O on C's site with added H near the interface of nitrided SiO2 on the polar faces of 4H-SiC, 3.3 Å into the 4H-SiC from interface 1, the Si face, (0001), of 4H-SiC against nitrided SiO2 / HSE06 (remark: one site in one model) / total spin magnetic moment (q = +1) 0.00 μB